Calculations on the (100) face of intermetallic CaPt2Ga2 in No. 139 (6.1 Å film) with PET-OMat-S (machine-learned potential) yield a surface energy γ of 0.90 J/m². With HSE06, we obtain for the (100) face of intermetallic HfNbPd in No. 129 (5.1 Å film) (remark: doubtful: it includes the strain energy of another functional's geometry) a surface energy γ of 2.23 J/m². Calculations on the (11-20) face of ZrTiNi2Ge2 (zirconium titanium nickel germanide) in No. 160 (4.0 Å film) with PBEsol yield a surface energy γ of 2.17 J/m². Calculations on the (100) surface of RuB2 in Pmmn (8.6 Å film) with MACE-MPA-0 (machine-learned potential) yield a surface energy γ of 2.39 J/m². Calculations on the (101) face of intermetallic Ta4IrCo in No. 124 (3.9 Å film) with PET-OMat-S (machine-learned potential) yield a surface energy γ of 2.56 J/m². Calculations on the (010) face of NbCoP (niobium cobalt phosphide) in No. 62 (3.6 Å film) with vdW-DF-cx (remark: doubtful: it includes the strain energy of another functional's geometry) yield a surface energy γ of 2.95 J/m². With PBEsol, we obtain for the (11-20) face of BaInTeO6 in No. 149 (8.2 Å film) a surface energy γ of 0.95 J/m². Calculations on the (11-20) face of intermetallic CoPd in No. 187 (6.6 Å film) with HSE12s (remark: doubtful: it includes the strain energy of another functional's geometry) yield a surface energy γ of 1.13 J/m². Calculations on the (001) face of intermetallic Pd8InGa2 in No. 71 (18.2 Å film) with PET-OMAD-S (machine-learned potential) yield a surface energy γ of 1.61 J/m². Calculations on the (100) face of ordered Hf0.5Ti1.5P in No. 107 (3.6 Å film) with r2SCAN yield a surface energy γ of 2.10 J/m². With HSE06, we obtain for the (001) face of ordered PbS0.5Te0.5 in No. 12 (21.5 Å film) a surface energy γ of 0.26 J/m². With HSE06, we obtain for the (110) surface of Y2ZnIn in P4/mmm (12.7 Å film) (remark: doubtful: it includes the strain energy of another functional's geometry) a surface energy γ of 1.11 J/m². With vdW-DF2, we obtain for the (11-20) surface of BeCd2ZnS4 in R3m (3.8 Å film) (remark: doubtful: it includes the strain energy of another functional's geometry) a surface energy γ of 0.24 J/m². Calculations on the (100) face of intermetallic Ru3Ir in No. 59 (6.4 Å film) with WC (remark: doubtful: it includes the strain energy of another functional's geometry) yield a surface energy γ of 2.92 J/m². With r2SCAN+rVV10, we obtain for the (100) face of YTaO4 (yttrium tantalum oxide) in No. 31 (3.5 Å film) a surface energy γ of 0.92 J/m². Calculations on the (11-20) face of BaOsF6 (barium osmium fluoride) in No. 148 (3.7 Å film) with AM05 (remark: doubtful: it includes the strain energy of another functional's geometry) yield a surface energy γ of 0.27 J/m².